* La3CuN3 (space group P4/mmm): MACE-MPA-0 (machine-learned potential) energy of formation -1.16 eV per atom
* Bi<sub>2</sub>CuZr<sub>6</sub> (space group No. 189): rev-vdW-DF2 (remark: doubtful: it includes the strain energy of another functional's geometry) energy of formation -0.32 eV per atom
* pentacopper silicide (space group No. 12): WC (remark: doubtful: it includes the strain energy of another functional's geometry) energy of formation -0.07 eV per atom
* In<sub>5</sub>P<sub>4</sub>Sb (space group No. 160): r2SCAN+D3(BJ) (remark: doubtful: it includes the strain energy of another functional's geometry) energy of formation -0.29 eV per atom
* InMn<sub>2</sub>WB<sub>4</sub> (space group No. 47): BEEF-vdW (remark: doubtful) energy of formation -0.20 eV per atom
* Ga<sub>5</sub>NiCoLa (space group No. 12): DFT (r2SCAN) energy of formation -0.50 eV per atom
* carbon diselenide (space group No. 136), P42/mnm before relaxation: optB88-vdW energy of formation 0.74 eV per atom
* Li<sub>2</sub>SrSe<sub>2</sub> (space group No. 15): DFT (PBEsol) energy of formation -1.47 eV per atom
* ZnCuCsSe<sub>2</sub> (space group No. 67): MACE-MPA-0 (machine-learned potential) energy of formation -0.73 eV per atom
* CoHf<sub>3</sub> (space group No. 63): r2SCAN+rVV10 (remark: doubtful: it includes the strain energy of another functional's geometry) energy of formation -0.16 eV per atom
* Ir<sub>4</sub>MoTi<sub>3</sub> (space group No. 166): MACE-MPA-0 (machine-learned potential) energy of formation -0.57 eV per atom
* Co<sub>4</sub>FeCr<sub>3</sub> (space group No. 10): RPA@r2SCAN energy of formation 0.10 eV per atom